- orthorhombic PbZnSe2 (Pmmn, #59): DFT-LDA atomic volume 25.1 Å3/atom
- RbKNaBi (P63mc): r2SCAN meta-GGA atomic volume 41.7 Å3/atom
- trigonal Al3PAs2 (P-3m1, #164): DFT (PBEsol) atomic volume 17.4 Å3/atom
- D022 vanadium trialuminide: r2SCAN meta-GGA atomic volume 14.4 Å3/atom